Simulation summary

In2AlGaN3As (Cm, no. 8) by PET-OMat-S (machine-learned potential) => lowest zone-center optical phonon frequency (negative if imaginary) 62.12 cm^-1
AlCNi3 (Pm-3m, no. 221), cell parameters taken from MgCNi3 by MACE-MPA-0 (machine-learned potential) => lowest zone-center optical phonon frequency (negative if imaginary) 45.67 cm^-1
Ni3Si (Pm-3m), +1.2% biaxial strain in the (111) plane by DFT (PBEsol) => lowest zone-center optical phonon frequency (negative if imaginary) 197.8 cm^-1
CdHg2Se3 (Imm2, no. 44) by RPBE => lowest zone-center optical phonon frequency (negative if imaginary) 31.24 cm^-1
hcp Ag (P63/mmc), +1% uniaxial strain along [0001], other dimensions held by DFT (PBE) => lowest zone-center optical phonon frequency (negative if imaginary) 62.33 cm^-1
In5PAs4 (I-4, no. 82), +2% equibiaxial strain in (001) by SevenNet-0 (machine-learned potential) => lowest zone-center optical phonon frequency (negative if imaginary) 58.15 cm^-1
antiperovskite Ca3SbN, [110] axis strained by +2%, remaining dimensions unchanged by DFT (PBEsol) => lowest zone-center optical phonon frequency (negative if imaginary) 96.69 cm^-1
Y6InAlN8 (C2/m, no. 12), uniaxial strain ∥ [100]: +1.5% by DFT (PBEsol) => lowest zone-center optical phonon frequency (negative if imaginary) -37.76 cm^-1
Rb2Mg2SbBi (P4mm, no. 99) by PET-MAD-S 1.6 (machine-learned potential) => lowest zone-center optical phonon frequency (negative if imaginary) 59.83 cm^-1
LiBPbO4 (I-4, no. 82), cell parameters taken from LiBGeO4 by r2SCAN meta-GGA => lowest zone-center optical phonon frequency (negative if imaginary) 143.5 cm^-1, average electronic part of the relative permittivity 4.127, directionally averaged long-wavelength refractive index 2.032, birefringence (ne − no) 0.079
CdHgZn2S4 (P3m1, no. 156), -1% equibiaxial strain in (0001) by DFT (PBE) => lowest zone-center optical phonon frequency (negative if imaginary) 25.62 cm^-1
BaMnPbBi (Imm2, no. 44) by MACE-MPA-0 (machine-learned potential) => lowest zone-center optical phonon frequency (negative if imaginary) 11.82 cm^-1